First-principles data

Q: What does DFT-HSE06 give for a Si vacancy with added 4 H near the interface of nitrided SiO2 on 4H-SiC(11-20) (2.2 Å into the 4H-SiC from interface 1) (remark: one site in one model; one charge is only metastable; this method missed its lab check)?
A: The transition level above valence band of 4H-SiC (+2/+1) is -0.05 eV, the transition level above valence band of 4H-SiC (+2/0) is -0.28 eV and the transition level above valence band of 4H-SiC (+1/0) is -0.51 eV.

Q: What does ωB97M-V//ωB97X-D3(BJ) give for the Al(NH₂)₂ + Cl⁺ dissociation channel of isolated AlCl(NH₂)₂⁺ (remark: not checked against measurements)?
A: The dissociation energy at 0 K is 8.89 eV.